DFT results

Within HSE06 on r²SCAN+rVV10 geometries, α-In2Se3-type monolayer Ga2SSe2 (S-Ga-Se-Ga-Se, bottom to top) (relaxed from a polar start, fourfold metal below and sixfold above) (remark: not checked against measurements) is found to have an out-of-plane 2D polarization (positive upward) of -10.75 pC/m and an electrostatic potential jump across the slab, top minus bottom vacuum of -1.214 V.